Calculated properties

PBE0-D3(BJ) run on gas-phase reaction GaCl2(OiPr) → GaCl2(OH) + propene finished: modulus of the imaginary harmonic frequency of the transition structure = 1512 cm-1, length of the C-H bond being cleaved at the first-order saddle point = 1.295 Å, length of the O-C bond being cleaved at the first-order saddle point = 2.066 Å, transition-state O-H bond length (bond being formed) = 1.350 Å
PBE0-D3(BJ) run on gas-phase reaction SiH3(NSi2H6) + NH3 → SiH2(NH2)(NSi2H6) + H2, NSi2H6: disilylamido finished: modulus of the imaginary harmonic frequency of the transition structure = 1288 cm-1, length of the N-H bond being cleaved at the first-order saddle point = 1.195 Å, length of the Si-H bond being cleaved at the first-order saddle point = 1.949 Å, H-H distance of the forming bond at the TS = 1.164 Å, transition-state Si-N bond length (bond being formed) = 1.861 Å
PBE0-D3(BJ) run on gas-phase reaction Zn(OiPr)2 + H2S → Zn(OiPr)(SH) + iPrOH finished: modulus of the imaginary harmonic frequency of the transition structure = 491 cm-1, length of the S-H bond being cleaved at the first-order saddle point = 1.492 Å, length of the Zn-O bond being cleaved at the first-order saddle point = 1.872 Å, transition-state O-H bond length (bond being formed) = 1.421 Å, transition-state Zn-S bond length (bond being formed) = 2.488 Å
PBE0-D3(BJ) run on gas-phase reaction Se(SiMe3)2 + NH3 → Se(SiMe3)(NH2) + SiHMe3 finished: modulus of the imaginary harmonic frequency of the transition structure = 390 cm-1, length of the N-H bond being cleaved at the first-order saddle point = 1.104 Å, length of the Se-Si bond being cleaved at the first-order saddle point = 3.144 Å, transition-state Si-H bond length (bond being formed) = 2.190 Å, transition-state Se-N bond length (bond being formed) = 2.029 Å
PBE0-D3(BJ) run on gas-phase reaction Si(NHiPr)(NMe2)3 → Si(NH2)(NMe2)3 + propene finished: modulus of the imaginary harmonic frequency of the transition structure = 549 cm-1, length of the C-H bond being cleaved at the first-order saddle point = 1.816 Å, length of the N-C bond being cleaved at the first-order saddle point = 1.578 Å, transition-state N-H bond length (bond being formed) = 1.099 Å
PBE0-D3(BJ) run on gas-phase reaction Mo(EtCp)(CO)2(NO) + NH3 → Mo(NH2)(CO)2(NO) + EtCpH finished: modulus of the imaginary harmonic frequency of the transition structure = 548 cm-1, length of the N-H bond being cleaved at the first-order saddle point = 1.575 Å, length of the Mo-C bond being cleaved at the first-order saddle point = 3.112 Å, transition-state C-H bond length (bond being formed) = 1.200 Å, transition-state Mo-N bond length (bond being formed) = 2.172 Å
PBE0-D3(BJ) run on the gas-phase reaction Ge(OEt)4 + NH3 → Ge(NH2)(OEt)3 + EtOH finished: modulus of the imaginary harmonic frequency of the transition structure = 1091 cm-1, length of the N-H bond being cleaved at the first-order saddle point = 1.242 Å, length of the Ge-O bond being cleaved at the first-order saddle point = 2.065 Å, transition-state O-H bond length (bond being formed) = 1.238 Å, transition-state Ge-N bond length (bond being formed) = 1.964 Å
PBE0-D3(BJ) run on gas-phase reaction Al(OtBu)3 + H2O → Al(OH)(OtBu)2 + tBuOH finished: modulus of the imaginary harmonic frequency of the transition structure = 1032 cm-1, length of the O-H bond being cleaved at the first-order saddle point = 1.203 Å, length of the Al-O bond being cleaved at the first-order saddle point = 1.828 Å, transition-state O-H bond length (bond being formed) = 1.240 Å, transition-state Al-O bond length (bond being formed) = 1.867 Å
PBE0-D3(BJ) run on the gas-phase reaction SiH2(NEt2)2 → SiH2(NHEt)(NEt2) + C2H4 finished: modulus of the imaginary harmonic frequency of the transition structure = 738 cm-1, length of the C-H bond being cleaved at the first-order saddle point = 1.774 Å, length of the N-C bond being cleaved at the first-order saddle point = 1.576 Å, transition-state N-H bond length (bond being formed) = 1.120 Å
PBE0-D3(BJ) run on gas-phase reaction B(NEtMe)3 → BH(NEtMe)2 + MeN=CHMe finished: modulus of the imaginary harmonic frequency of the transition structure = 560 cm-1, length of the C-H bond being cleaved at the first-order saddle point = 1.766 Å, length of the B-N bond being cleaved at the first-order saddle point = 1.729 Å, transition-state B-H bond length (bond being formed) = 1.310 Å
PBE0-D3(BJ) run on gas-phase reaction Hf(OEt)4 → Hf(OH)(OEt)3 + C2H4 finished: modulus of the imaginary harmonic frequency of the transition structure = 1980 cm-1, length of the C-H bond being cleaved at the first-order saddle point = 1.411 Å, length of the O-C bond being cleaved at the first-order saddle point = 1.852 Å, transition-state O-H bond length (bond being formed) = 1.246 Å
ωB97M-V run on gas-phase reaction BH3 → BH + H2 finished: ν‡ (magnitude of the imaginary frequency) = 246 cm-1, shortest B-H distance in the transition state (breaking bond) = 1.808 Å, longest B-H distance in the transition state (breaking bond) = 2.023 Å, H–H distance at the transition state (forming bond) = 0.77 Å
ωB97M-V run on gas-phase reaction GaBr3 + NH3 → GaBr2(NH2) + HBr finished: modulus of the imaginary harmonic frequency of the transition structure = 119 cm-1, length of the N-H bond being cleaved at the first-order saddle point = 1.828 Å, length of the Ga-Br bond being cleaved at the first-order saddle point = 2.939 Å, transition-state Br-H bond length (bond being formed) = 1.476 Å, transition-state Ga-N bond length (bond being formed) = 1.853 Å
PBE0-D3(BJ) run on gas-phase reaction Si2H6 → SiH3SiH + H2 finished: ν‡ (magnitude of the imaginary frequency) = 949 cm-1, shortest Si-H distance in the transition state (breaking bond) = 1.549 Å, longest Si-H distance in the transition state (breaking bond) = 1.635 Å, H–H distance at the transition state (forming bond) = 1.111 Å
PBE0-D3(BJ) run on gas-phase reaction IrI3 + NH3 → IrI2(NH2) + HI (remark: a ground state's spin is unsure) finished: modulus of the imaginary harmonic frequency of the transition structure = 699 cm-1, length of the N-H bond being cleaved at the first-order saddle point = 1.881 Å, length of the Ir-I bond being cleaved at the first-order saddle point = 2.661 Å, transition-state I-H bond length (bond being formed) = 1.686 Å, transition-state Ir-N bond length (bond being formed) = 1.967 Å
ωB97M-V run on gas-phase reaction CH3NC(CH3)NCO → CH3NCCH2 + NHCO finished: ν‡ (magnitude of the imaginary frequency) = 837 cm-1, transition-state C–H bond length for the bond being broken = 1.273 Å, transition-state C–N bond length for the bond being broken = 3.02 Å, forming N-H bond distance at the TS = 1.44 Å
PBE0-D3(BJ) run on gas-phase reaction Hf(nPr)(NMe2)3 → HfH(NMe2)3 + propene finished: modulus of the imaginary harmonic frequency of the transition structure = 295 cm-1, length of the C-H bond being cleaved at the first-order saddle point = 1.801 Å, length of the Hf-C bond being cleaved at the first-order saddle point = 2.534 Å, transition-state Hf-H bond length (bond being formed) = 1.904 Å
PBE0-D3(BJ) run on the gas-phase reaction InEt2(hmds) → InHEt(hmds) + C2H4, hmds: bis(trimethylsilyl)amido finished: modulus of the imaginary harmonic frequency of the transition structure = 895 cm-1, length of the C-H bond being cleaved at the first-order saddle point = 1.666 Å, length of the In-C bond being cleaved at the first-order saddle point = 2.366 Å, transition-state In-H bond length (bond being formed) = 1.875 Å
PBE0-D3(BJ) run on the gas-phase reaction Rh(MeCp)(chd) + NH3 → Rh(NH2)(chd) + MeCpH, chd: 1,3-cyclohexadiene finished: modulus of the imaginary harmonic frequency of the transition structure = 944 cm-1, length of the N-H bond being cleaved at the first-order saddle point = 1.451 Å, length of the Rh-C bond being cleaved at the first-order saddle point = 3.077 Å, transition-state C-H bond length (bond being formed) = 1.270 Å, transition-state Rh-N bond length (bond being formed) = 2.055 Å
PBE0-D3(BJ) run on gas-phase reaction SiH2I2 + NH3 → SiH2I(NH2) + HI finished: modulus of the imaginary harmonic frequency of the transition structure = 388 cm-1, length of the N-H bond being cleaved at the first-order saddle point = 1.398 Å, length of the Si-I bond being cleaved at the first-order saddle point = 4.049 Å, transition-state I-H bond length (bond being formed) = 1.819 Å, transition-state Si-N bond length (bond being formed) = 1.769 Å
PBE0-D3(BJ) run on gas-phase reaction TiCp2Me2 + NH3 → TiCpMe2(NH2) + CpH finished: modulus of the imaginary harmonic frequency of the transition structure = 1060 cm-1, length of the N-H bond being cleaved at the first-order saddle point = 1.428 Å, length of the Ti-C bond being cleaved at the first-order saddle point = 3.910 Å, transition-state C-H bond length (bond being formed) = 1.320 Å, transition-state Ti-N bond length (bond being formed) = 2.010 Å
PBE0-D3(BJ) run on gas-phase reaction Al(CH3CH(CH2)CH3)2Br → Al(CH3CH(CH2)CH3)(CH3)Br + CH3CHCH2 finished: ν‡ (magnitude of the imaginary frequency) = 452 cm-1, breaking C–C bond length in the transition state = 2.14 Å, transition-state Al–C bond length for the bond being broken = 2.005 Å, forming Al-C bond distance at the TS = 2.118 Å
PBE0-D3(BJ) run on gas-phase reaction Hf(OiPr)4 + NH3 → Hf(NH2)(OiPr)3 + iPrOH finished: modulus of the imaginary harmonic frequency of the transition structure = 386 cm-1, length of the N-H bond being cleaved at the first-order saddle point = 1.450 Å, length of the Hf-O bond being cleaved at the first-order saddle point = 2.258 Å, transition-state O-H bond length (bond being formed) = 1.091 Å, transition-state Hf-N bond length (bond being formed) = 2.224 Å
PBE0-D3(BJ) run on the gas-phase reaction Zr(MeCp)(NMe2)3 → Zr(MeCp)H(NMe2)2 + MeN=CH2 finished: modulus of the imaginary harmonic frequency of the transition structure = 163 cm-1, length of the C-H bond being cleaved at the first-order saddle point = 2.302 Å, length of the Zr-N bond being cleaved at the first-order saddle point = 2.634 Å, transition-state Zr-H bond length (bond being formed) = 1.935 Å